When the aqueous reaction Zr(OSiH3)2(OH)-OSiH3 + HCl (Zr–O cleavage, Zr silicate cluster model) (pathway with the new ligand coordinating to the metal first, 3 additional explicit waters, preformed etchant complex at 1 mol/L) is calculated with ωB97M-V/SMD//B3LYP-D4 (remark: this method missed its lab check; includes the metal's uptake of water; the metal may hold too few waters; forms with a further bridge, which can be much lower, were left out), the electronic energy of the product complex relative to the separated reactants is -116.7 kJ/mol. When the reaction Si2H6* + Cl* → SiH3SiH2* + HCl* on Si-terminated IrSi(011) (axes b < a < c) precovered with 8.9 Cl per nm² (supercell area of 1.57 nm²) is calculated with rev-vdW-DF2 (remark: this method missed its lab check on clean surfaces' barriers; it binds differently on the clean surface), the energy of the transition state less that on the clean surface, both relative to the gas is 1.28 eV. We ran r2SCAN with semicore states on an O atom (bonded to 1 In, 1 Ga and 2 Zn at 1.88 to 2.14 Å) in amorphous oxide with a metal composition of In:Ga:Zn = 1:3:6 (non-defective cell, melt-quench realization 5) (remark: such values missed their lab check; a learned potential made the glass) and found that its quadrupole coupling C_Q of ¹⁷O is -3.12 MHz. We ran r2SCAN+rVV10 on perovskite BaZrO3 with 2 In substituting for Zr and 1 O vacancy per 8 formula units (most stable configuration found, fully relaxed cell, orthorhombic Pmm2) (remark: not checked against measurements; its symmetry isn't settled) and found that its effective coordination number of Zr is 6, its largest displacement of Zr from its ideal site is 0.03 Å, its mean bond length of In is 2.097 Å, its shortest bond of In is 2.032 Å, its effective coordination number of In is 5 and its largest displacement of In from its ideal site is 0.07 Å. We ran rev-vdW-DF2//r2SCAN+rVV10 on the etch step H(g) → H (on the site's neighbour N), with none of the surface's bonds parted (the first reaction of H• near the Si-N back bond (to *NH) of (*N)2(*NH)SiF) on a-Si3N4 with coverages of 4.3 nm⁻² for F and 4.3 nm⁻² for NH (near the site: one N that starts bonded to H at 1.01, Si at 1.69 and Si at 1.71 Å, 1.16 nm² cell) (remark: not checked against measurements; one patch of a glass that a learned potential made; one site of one small amorphous model; the surface is metastable, as it has a lower form) and found that its adsorption energy before reaction (negative if bound) is -0.11 eV. We ran harmonic transition-state theory on r2SCAN+rVV10//rev-vdW-DF2 on the reaction ZrCpCl3* + SiCl3* → ZrCpCl2* + SiCl4* on Si-terminated ZrSi2(021) (axes c < a < b) (remark: the same calculation in rev-vdW-DF2 missed its lab check on barriers; only an estimate, as no saddle converged; further bonds break past the saddle) and found that its log10 of the forward rate constant in s⁻¹ (200 °C, per site at unit coverages) is 4.4, its log10 of the forward rate constant in s⁻¹ (300 °C, per site at unit coverages) is 5.8, its log10 of the forward rate constant in s⁻¹ (400 °C, per site at unit coverages) is 6.8 and its log10 of the backward rate constant in s⁻¹ (300 °C, per site at unit coverages) is 11.6. We ran HSE06 on a Ga vacancy near the interface of Al2O3 on In0.5Ga0.5As(110) (9.1 Å into the In0.5Ga0.5As from interface 2, the lower (110) face of In0.5Ga0.5As against Al2O3, at a site bonded to 4 As) (remark: one site in one model; a metastable level; the defect moves or rebonds away from this site; this method missed its lab check) and found that its transition level above valence band of In0.5Ga0.5As (+3/+2) is 0.11 eV, its transition level below conduction band of In0.5Ga0.5As (+3/+2) is 0.41 eV, its transition level above valence band of amorphous Al2O3 (+3/+2) is 3.48 eV and its transition level below conduction band of amorphous Al2O3 (+3/+2) is 1.96 eV. We ran PBEsol on HSE06 geometries on an osmium substitutional on silicon in 4H-SiC (4H polytype, charge +2, spin 1, on the quasi-cubic site of Si, about C3v symmetry, nucleus: C with 4 Si at 1.87 to 1.90 Å, 3.64 Å from the atom with the most spin, mean of 6 alike) and found that its isotropic ¹³C hyperfine coupling a is 1.23 MHz, its axial ¹³C hyperfine coupling b (A∥ = a + 2b) is 0.62 MHz and its net spin on the atom (in its Voronoi cell) is 0.008 electrons. When a magnesium substitutional on aluminum in ordered AlSb0.125As0.875 [F-43m, #216] (ordered alloy, 16e site, 3 As + 1 Sb neighbours at a mean 2.49 Å) is calculated with r2SCAN, the Bader charge of the Mg atom (defect charge -1) is 1.59 e. We ran rev-vdW-DF2 on r2SCAN+rVV10 geometries on the reaction Se-Se + HBr → Se-Br + H-Se of one molecule with one Se-Se bond in GeSe2 in non-crystalline form (avg. over 3 typical bond sites) (remark: the same calculation in r2SCAN+rVV10 missed its lab check on reaction energies; a learned potential made the glass; many such bonds gave no path; at some sites the attacked bond doesn't fully break; at some sites it includes a lasting rearrangement of the glass) and found that its reaction energy (from the free gas and the empty glass, negative if favourable) is 0.12 eV. When Mg on Ga's site next to Si on Ga's site in zinc-blende GaP [F-43m] (in its lowest form at each charge) is calculated with r2SCAN (remark: not checked against measurements), the lowest principal value of the elastic dipole (positive if it expands the crystal) (charge 0) is 1.4 eV, the middle principal value of the elastic dipole (positive if it expands the crystal) (charge 0) is 1.8 eV and the highest principal value of the elastic dipole (positive if it expands the crystal) (charge 0) is 2.4 eV. When the reaction HCOOH* → COOH* + H* on Ir(211) precovered with 12.8 F per nm² (1.09 nm² cell) is calculated with rev-vdW-DF2 (remark: the layer rearranges into a higher form than its reference, and a lower one may exist), the C-H distance in the transition state (breaking bond) is 1.38 Å, the magnitude of the transition state's imaginary frequency (rigid slab) is 547 cm-1, the net Bader charge on the adsorbate in the transition state is 0.20 e and the zero-point correction to the forward barrier is -0.20 eV. We ran PBEsol on an individual S atom on the (111) surface of Rh (remark: the same calculation in r2SCAN+rVV10 missed its lab check on barriers) and found that its hopping diffusion barrier in the easiest direction is 0.505 eV. When AlI3 on aluminum-terminated γ-TiAl(110) with a pre-existing chlorine coverage of 8.8 atoms per nm² (supercell area of 1.37 nm²) is calculated with optB88-vdW//rev-vdW-DF2 (remark: the same calculation in rev-vdW-DF2 missed its lab check on clean surfaces; the surface itself rearranges; the layer rearranges into a higher form than its reference, and a lower one may exist; the layer has a lower arrangement that the search missed; the search may have missed a lower arrangement of the layer; may include a further rebuilding of the surface; the layer is metastable), the adsorption energy (negative if bound) is -1.46 eV. When substitutional V (Ta site) at the 1/2⟨111⟩ dislocation of edge character in Ta [Im-3m, #229] (slip vector 1/2⟨111⟩ on (110), line sense along ⟨112⟩, one defect per 8.0 Å of dislocation length) is calculated with RPBE on PBEsol geometries (remark: the same calculation in r2SCAN missed its lab check), the binding energy to the dislocation (positive if they attract) is 0.47 eV. When a copper substitutional on zinc neighboring an aluminum substitutional on zinc in wurtzite ZnO [P63mc, #186] (charge +1, spin 1/2, about Cs symmetry, nucleus: Cu with 4 O at 1.92 to 2.18 Å, part of the defect and with the most spin) is calculated with r2SCAN on HSE06 geometries (remark: not checked against measurements), the quadrupole coupling eQVzz/h of ⁶³Cu is 102 MHz.